DFT results

monoclinic Cr$_4$Al$_3$CdMg$_4$S$_{16}$ (P2/m) | HSE06 hybrid DFT | calculated electronic band gap: 0.00 eV
orthorhombic ordered Mg$_{0.5}$Zn$_{0.5}$S (Pna2$_1$) | r2SCAN meta-GGA | incompressibility: 68 GPa